Computed values

With AM05, we obtain for LaCoO3 (lanthanum cobaltite) (space group Imma, #74) (on the lattice of LaAlO3) an average DOS within approximately ±0.2 eV of the Fermi level of 0.767 states/eV per atom, a near-E_F spin polarization of -65.96 % and a maximum spin magnetic moment on a single atom of 1.051 Bohr magnetons. Calculations on PdSiTe (space group F-43m, #216) (on the lattice of PdGeTe) with hybrid DFT (HSE06) yield an average DOS within approximately ±0.2 eV of the Fermi level of 0.114 states/eV per atom. With WC, we obtain for W3NbRh2 (space group Fmm2, #42) an average DOS within approximately ±0.2 eV of the Fermi level of 1.023 states/eV per atom. Calculations on HfCuP (space group P-6m2, #187) with HISS+SOC yield an average DOS within approximately ±0.2 eV of the Fermi level of 0.068 states/eV per atom. Calculations on MgAg3B (space group P6_3/mmc, #194) (on the lattice of MgRh3B) with DFT (r2SCAN) yield an average DOS within approximately ±0.2 eV of the Fermi level of 0.192 states/eV per atom. Calculations on V3Ru (space group Fm-3m, #225) with hybrid DFT (HSE06) yield an average DOS within approximately ±0.2 eV of the Fermi level of 0.448 states/eV per atom and a ⟨v_F⟩ of 6.105 10⁵ m/s. With hybrid DFT (HSE06), we obtain for ordered TiS0.5Se0.5Te (space group P3m1, #156) (-1.2% biaxial strain in the (0001) plane) an average DOS within approximately ±0.2 eV of the Fermi level of 0.307 states/eV per atom. With DFT (LDA), we obtain for Sc2TiSnN (space group P4/mmm, #123) an average DOS within approximately ±0.2 eV of the Fermi level of 0.872 states/eV per atom.